DFT results

| Formula | Space group | Case | Theory | Remark | Result |
|---|---|---|---|---|---|
| Ru$_2$Co$_3$Ni | No. 156 | (11$\bar{2}$0)-oriented surface, 3.9 Å film | PBEsol+DMFT | - | max. long-lived d moment (PM state) 1.492 μB; maximum short-time (τ = 0) d-shell moment 1.835 μB; m*/m$_{band}$ 3.303 |
| La$_4$Cu$_2$O | No. 139 | - | DFT (PBEsol) | - | heat of formation -0.84 eV/atom |
| Pd$_3$NiSi$_4$ | No. 6 | Ge substitutional on Si (site 2 of 4), 1 in 16 | r2SCAN meta-GGA | - | a 5.529 Å; b lattice parameter 3.391 Å; c-axis lattice parameter 6.041 Å; mean distance between the dopant and its 8 nearest neighbours 2.600 Å; change in cell volume per atom 0.599 % |
| BaZnCl$_4$ | No. 60 | neutral Cl vacancy (site 1 of 2), 24-atom cell | r2SCAN meta-GGA | - | net spin magnetization integrated over the cell 1 μB; max. atomic spin moment m$_s$ 0.227 μB |
| KScRu$_2$O$_6$ | No. 44 | - | HSE06 hybrid DFT | - | calculated band gap 0.00 eV |
| PtS | No. 131 | Bi substitutional on Pt, 1 in 16 | HSE06 hybrid DFT | doubtful: it includes the strain energy of another functional's geometry | substitution energy 2.36 eV |
| Pt$_4$SSe$_2$Te$_5$ | No. 156 | neutral Pt vacancy (site 2 of 4), 36-atom cell, from the pure elements | mBEEF | doubtful: it includes the strain energy of another functional's geometry | E$_{form}$ 1.89 eV |
| Ta2W3Mo4 | P-3m1 | - | DFT (PBEsol) | - | lowest zone-centre optic mode frequency (negative when imaginary) 118.0 1/cm |
| CaY$_2$ZrAs$_4$ | No. 10 | neutral Ca-on-Zr antisite, 32-atom cell, from the pure elements | DFT (PBEsol) | - | E$_{form}$ 0.97 eV |
| Hf$_4$Pd | No. 139 | - | DFT-LDA | - | N(E) within ~0.4 eV of E$_F$ 1.022 states/eV per atom |
| K$_2$PdF$_4$ | No. 123 | neutral K vacancy, 28-atom cell | r2SCAN meta-GGA | - | net spin magnetization integrated over the cell 1 μB; max. atomic spin moment m$_s$ 0.201 μB |
| Sr3Pt4Ge2 | C2/m | (110) surface, 7.9 Å film | HSE06 hybrid DFT | - | N(E) within ~0.2 eV of E$_F$ 0.380 states/eV per atom |
| Cs$_5$CuO$_2$Te | No. 123 | Zn substitutional on Cu, 1 in 4 | r2SCAN meta-GGA | - | a 5.997 Å; c-axis lattice parameter 9.599 Å; mean distance between the dopant and its 2 nearest neighbours 1.746 Å; change in cell volume per atom 1.473 % |
| YZn$_2$Al$_2$ | No. 139 | neutral Y-on-Al antisite, 25-atom cell, from the pure elements | HSE06 hybrid DFT | doubtful: it includes the strain energy of another functional's geometry | E$_{form}$ 2.37 eV |
| AuAg5Zn6 | Cmmm | (010) surface, 6.6 Å film | vdW-DF2 | doubtful: it includes the strain energy of another functional's geometry | surface energy 0.29 J/m² |
| V$_2$Sn$_3$S$_{10}$ | No. 12 | sheet, 1 layer | rVV10 | doubtful: the gap is so narrow that the bands may be crossed or inverted | calculated band gap 0.13 eV |
| 1T-TiS$_2$ | - | vanadium substitutional on Ti, 1 in 9 | SevenNet-0+D3(BJ) (machine-learned potential) | - | substitution energy 1.42 eV |
| BaIrRhSi$_2$ | No. 119 | - | SevenNet-l3i5 (machine-learned potential) | - | C$_{44}$ 34.89 GPa; polycrystalline Poisson's ratio ν (Hill average) 0.291; longitudinal acoustic velocity (polycrystalline average) 3.916 km/s; polycrystalline transverse sound velocity 2.125 km/s; Debye temperature Θ$_D$ from the average sound velocity 257.0 K |
| Sn$_8$Ge$_3$Si$_5$ | No. 6 | As substitutional on Sn (site 2 of 8), 1 in 16 | r2SCAN+SOC | doubtful: it includes the strain energy of another functional's geometry | substitution energy 0.09 eV |
| Ni$_2$Al$_9$ | No. 14 | Hg substitutional on Al (site 5 of 5), 1 in 36 | rev-vdW-DF2 | - | N(E) within ~0.4 eV of E$_F$ 0.325 states/eV per atom |
| Ti2CuSn | P4/mmm | neutral Ti-on-Sn antisite, 32-atom cell, from the pure elements | MACE-MPA-0 (machine-learned potential) | - | E$_{form}$ 1.24 eV |
| In$_2$Ga$_2$BAs$_5$ | No. 119 | - | PET-MAD-S 1.6+D3(BJ) (machine-learned potential) | without LO-TO splitting | highest Γ-point phonon frequency 548 1/cm |
| Sc$_3$Te$_4$ | No. 55 | Br substitutional on Te (4-fold site), 1 in 16 | HSE12 | - | N(E) within ~0.4 eV of E$_F$ 0.253 states/eV per atom |
| Rb$_2$NbO$_3$F | - | (100) film, about 10 Å thick | DFT (PBEsol) | - | EA 3.24 eV |
| Mg$_6$ZnGa | No. 139 | Li substitutional on Ga, 1 in 5 | r2SCAN meta-GGA | doubtful | substitution energy 0.00 eV |
| K$_3$OBr | No. 127 | (1 0 0)-oriented surface, 10.9 Å film | DFT (PBEsol) | - | surface energy 0.26 J/m² |
| NbZn | P4/nmm | - | HSE03 | - | calculated band gap 0.00 eV |
| NiVO4 | C2/c | (110) surface, 13.6 Å film | EV93 | doubtful: the run may have ended in a false, metastable or unconverged electronic or spin state | total magnetic moment per atom 0.22 μB per atom |
| Ti$_2$Rh$_8$ZnIn$_3$Ga$_2$ | No. 139 | - | r2SCAN meta-GGA | - | N(E) within ~0.4 eV of E$_F$ 0.424 states/eV per atom; mixing enthalpy with respect to P4/mmm TiRh$_4$Zn$_2$Ga and P4/mmm TiRh$_4$In$_2$Ga -4.843 meV atom⁻¹ |
| PuCl$_3$ | No. 176 | (0001)-oriented surface, 8.3 Å film | DFT (PBEsol) | - | avg. NN distance r$_{NN}$ 2.700 Å; slab thickness between the outermost nuclei 9.623 Å; shortest interatomic distance 2.700 Å |
| Y$_2$PdGa$_2$ | No. 12 | - | r2SCAN+SOC | - | N(E) within ~0.2 eV of E$_F$ 0.597 states/eV per atom |
| BaCoGa$_4$ | No. 51 | neutral Ga vacancy (7-fold site), 24-atom cell, from the pure elements | SevenNet-0 (machine-learned potential) | - | E$_{form}$ 0.98 eV |